DFT results

At the r2SCAN+rVV10 level, HBr on the bare rhenium (0001) surface (molecularly adsorbed at 0.95 per nm²) (remark: at best metastable, as a reacted form is lower in r2SCAN+rVV10) shows a d_min(Br_ads-Re_surf) of 2.76 angstrom and a largest change in Br-H bond length on adsorption of 0.020 angstrom.